a Si dangling bond (backed by two Si and one O) near the interface of HfO2 on Si(001), 0.4 Å into the Si from interface 1, the upper (001) face of Si against HfO2, total charge 0, reaction: Si-F + H2O → Si-OH + HF by HISS (remark: one path at one site in one model; an end point may not be fully relaxed; more than one step, with one saddle converged; not checked against measurements) -> forward barrier height 0.83 eV
an As dangling bond (backed by three Ga) near the interface of HfO2 on GaAs(110), 1.2 Å into the GaAs from interface 2, the lower (110) face of GaAs against HfO2, total charge 0, reaction: As• + H2O → As-OH + H by r²SCAN+rVV10 (remark: one path at one site in one model; the released atom ends up bonded, not free; an end point may not be fully relaxed; more than one step, with one saddle converged; the path dips below its start; not checked against measurements) -> forward barrier height 2.02 eV
O-vacancy defect near the interface between Al2SiO5 and GaN(0001), 5.0 Å into the amorphous Al2SiO5 from interface 1, the Ga face, (0001), of GaN against Al2SiO5, total charge 0, reaction: the O vacancy + H2 → 2 H on its cations by RPBE (remark: one path at one site in one model; may include a change elsewhere in the stack; not checked against measurements) -> forward barrier height 1.70 eV, barrier height for the reverse reaction 2.19 eV, total-energy change from initial to final state -0.49 eV
O vacancy near the interface of amorphous SiO2 on rutile SnO2(101), 1.9 Å into the rutile SnO2 from interface 1, total charge 0, reaction: the O vacancy + H2 → 2 H on its cations by HISS (remark: one path at one site in one model; the H2 is bound to the site; not checked against measurements) -> forward barrier height 0.13 eV, barrier height for the reverse reaction 1.73 eV, total-energy change from initial to final state -1.60 eV
oxygen vacancy near the interface between amorphous Al2O3 and SnO(001), 7.6 Å into the SnO from interface 1, total charge 0, reaction: the O vacancy + H2 → 2 H on its cations by r²SCAN+rVV10 (remark: one path at one site in one model; not checked against measurements) -> forward barrier height 0.25 eV, barrier height for the reverse reaction 1.01 eV, total-energy change from initial to final state -0.76 eV
vacant O site near the boundary between non-crystalline HfO2 and non-crystalline SiO2 (model 2), 1.2 Å into the amorphous SiO2 from interface 1, total charge 0, reaction: Si-Si + H2 → Si-H + H-Si by RPBE (remark: one path at one site in one model; an end point may not be fully relaxed; may include a change elsewhere in the stack; not checked against measurements) -> forward barrier height 2.62 eV
Si dangling bond back-bonded to three N atoms near the interface of Si3N4 on the polar faces of Al0.25Ga0.75N, 1.0 Å into the amorphous Si3N4 from interface 2, the N face, (000-1), of Al0.25Ga0.75N against Si3N4, total charge 0, reaction: Si-H + H2O → Si-OH + H2 by HISS (remark: one path at one site in one model; not checked against measurements) -> forward barrier height 1.96 eV, barrier height for the reverse reaction 1.63 eV, total-energy change from initial to final state 0.33 eV
regular near-interface Si–Si bond in SiO2/Si0.75Ge0.25(001) (Si0.75Ge0.25 pseudomorphic to Si), 1.6 Å into the Si0.75Ge0.25 from interface 1, total charge 0, reaction: Si-Si + H2S → Si-SH + H-Si by RPBE (remark: one path at one site in one model; an end point may not be fully relaxed; more than one step, with one saddle converged; the reactants have a lower arrangement; not checked against measurements) -> forward barrier height 2.00 eV
regular As-As bond near the Al2O3/As-terminated In0.5Ga0.5As(001) interface, 1.2 Å into the In0.5Ga0.5As from interface 1, the upper As-terminated (001) face of In0.5Ga0.5As against Al2O3, total charge 0, reaction: among the atoms of As-As + HCl, a step that breaks As-As and As-H and forms As-As and As-H by RPBE (remark: one path at one site in one model; a more direct path may be much lower; not checked against measurements) -> forward barrier height 1.50 eV, barrier height for the reverse reaction 2.23 eV
a regular Si-N bond near the interface of Si2N2O on Si(001), 2.2 Å into the amorphous Si2N2O from interface 1, total charge 0, reaction: Si-N + H2 → Si-H + H-N by DFT-HSE06 (remark: one path at one site in one model; the top is that of the reactants' approach, before the bond breaks; not checked against measurements) -> forward barrier height 0.89 eV, barrier height for the reverse reaction 1.77 eV
V_O near the Al2O3/Si(001) interface, 2.8 Å into the amorphous Al2O3 from interface 1, the upper (001) face of Si against Al2O3, total charge 0, reaction: the O vacancy + H2 → 2 H on its cations by DFT-r2SCAN (remark: one path at one site in one model; not checked against measurements) -> forward barrier height 0.70 eV, barrier height for the reverse reaction 1.88 eV, total-energy change from initial to final state -1.17 eV
an In dangling bond (backed by two P and one O) near the interface of Al2O3 on In-terminated InP(001), 0.4 Å into the InP from interface 2, the lower cation-terminated (001) face of InP against Al2O3, total charge 0, reaction: In-H + H2O → In-OH + H2 by HISS (remark: one path at one site in one model; an end point may not be fully relaxed; not checked against measurements) -> forward barrier height 0.95 eV, barrier height for the reverse reaction 1.25 eV, total-energy change from initial to final state -0.30 eV